Computed values

C$_{3}$Ta$_{2}$Zr in No. 194 by r2SCAN => shear modulus 204 GPa, Young's modulus 497 GPa
Mg$_{2}$SeTe in No. 122 by r2SCAN => shear modulus 16 GPa, Young's modulus 42 GPa
Pb3MgSe4 in Cmmm by r2SCAN+rVV10 => shear modulus 31 GPa, Young's modulus 78 GPa
S$_{16}$Sc$_{13}$ in No. 166 by r2SCAN => shear modulus 46 GPa, Young's modulus 114 GPa